First-principles data

α-cristobalite SiO$_2$(101) surface with 4.9 single silanol groups per nm², band of the symmetric C-H stretch of CH3 bonded to Hf (one mode per cell) at the reacting site after the step O-H* + Hf(MeCp)2Me(OMe) → O-Hf(MeCp)Me(OMe)* + MeCpH, slab model with a cell area of 1.6 nm² by r²SCAN+rVV10 (remark: the product may have lower forms) -> mean bond distance of the stretching bonds 1.097 angstrom, interatomic force constant along the bond axis, from the Cartesian Hessian 29.4 eV/Å²